When a calcium interstitial in diamond cubic Si (charge 0, spin 1, about C3v symmetry, nucleus: Si with 4 Si at 2.35 to 2.36 Å, 5.97 Å from the atom with the most spin, mean of 6 alike) is calculated with DD-PBE0 on HSE06 geometries (remark: probably depends on the cell's size), the Voronoi atomic spin population ρ is 0.009 electrons. We ran DD-PBE0 on HSE06 geometries on a bromine-for-oxygen substitution in monoclinic HfO2 (P2_1/c, no. 14) (charge 0, spin 1/2, on the O site with 3 Hf at a mean 2.08 Å, about C1 symmetry, nucleus: Hf with 7 O at 2.05 to 2.26 Å, 5.48 Å from the atom with the most spin) and found that its Voronoi atomic spin population ρ is 0.005 electrons. We ran HSE06 on a magnesium-for-aluminum substitution complexed with a fluorine-for-oxygen substitution in α-Al2O3 (charge -1, spin 1/2, about C1 symmetry, nucleus: F with 1 Al at 1.73 Å and 1 Mg at 1.94 Å, part of the defect, 2.62 Å from the atom with the most spin) (remark: this charge is never the stable one) and found that its Voronoi atomic spin population ρ is 0.162 electrons, its site-projected net spin of s character (PAW sphere) is 0.016 electrons and its local p-channel spin population (PAW-sphere projection) is 0.051 electrons. We ran r2SCAN on HSE06 geometries on substitutional beryllium complexed with substitutional aluminum in diamond (C) (charge +1, spin 1, about C3v symmetry, nucleus: C with 4 C at 1.53 to 1.55 Å, 2.42 Å from the atom with the most spin, mean of 3 alike) and found that its Voronoi atomic spin population ρ is 0.028 electrons. When a titanium-for-silicon substitution complexed with a phosphorus-for-silicon substitution in beta-Si3N4 (charge 0, spin 1/2, about C1 symmetry, nucleus: Si with 4 N at 1.73 to 1.74 Å, 4.59 Å from the atom with the most spin) is calculated with PBEsol on HSE06 geometries, the Voronoi atomic spin population ρ is 0.007 electrons. We ran DD-PBE0 on HSE06 geometries on Ir on Zn's site in wurtzite ZnO (P63mc) (charge 0, spin 3/2, about C3v symmetry, nucleus: Ir with 4 O at 2.13 to 2.15 Å, part of the defect and with the most spin) and found that its Voronoi atomic spin population ρ is 2.277 electrons. We ran PBEsol on HSE06 geometries on C on Si's site next to C on Si's site in 4H-SiC (P63mc) (4H polytype, charge +1, spin 1/2, on the quasi-cubic site of Si and the quasi-cubic site of Si, about C1 symmetry, nucleus: Si with 4 C at 1.87 to 1.90 Å, 1.9 Å from the atom with the most spin) and found that its Voronoi atomic spin population ρ is 0.011 electrons. We ran DD-PBE0 on HSE06 geometries on a cadmium-for-tin substitution in rutile SnO2 (P4_2/mnm, no. 136) (charge 0, spin 1, about D2h symmetry, nucleus: Cd with 6 O at 2.12 to 2.15 Å, part of the defect, 2.15 Å from the atom with the most spin) and found that its Voronoi atomic spin population ρ is 0.238 electrons.